- WRe3 (space group #187): GGA-PBEsol crystal density 20.69 g/cm3, mean nearest-neighbour distance 2.725 Å, a-axis lattice constant 2.759 Å, c 9.043 Å, average nearest-neighbor distance around W (CN = 12) 2.788 Å
- tungsten(IV) telluride, ultrathin sheet, 2L, θ = 180°, Te atop W: rev-vdW-DF2 a-axis lattice constant 3.547 Å, mean nearest-neighbour distance 2.742 Å, thickness excluding van der Waals radii 10.72 Å, centre-to-centre interlayer spacing 7.074 Å
- Sn2GeSiO8 (space group #82): RPBE electron effective mass 0.22 m_0
- NiRuSi4 (space group #129), SL with (m, n) = (2, 2): PET-OMat-S (machine-learned potential) Voigt–Reuss–Hill shear modulus 33.17 GPa, VRH-averaged elastic modulus E 93.12 GPa